Simulation summary

## amorphous SiO₂ surface with Si-CH₃ species at an areal density of 4.1 nm⁻², surface Si atom (bonded to 3 O, and to O of the adsorbate; 1.5 Å below the adsorbate-free surface's top heavy atom) beside reacted EtCOOH (turned into C4H9O2 (with CH3 from the slab, on Si)), coverage = 0.69/nm2
r2SCAN ΔSCF on r2SCAN+rVV10 geometries results
remark: its lab check passed, but had no case like this; one small patch, and a learned potential made the glass; other products may be lower
Si 2p3/2 core-level binding energy (CLBE, from the surface's pre-adsorption vacuum level, aligned to one measured peak): 107.88 eV
binding energy offset of the silicon 2p3/2 photoemission peak from the substrate's own peak: -0.21 eV
Si 2p3/2 core-level shift excluding final-state screening, relative to the same line of the substrate: -0.23 eV
final-state component of the Si 2p3/2 CLS (referenced to the substrate line): 0.02 eV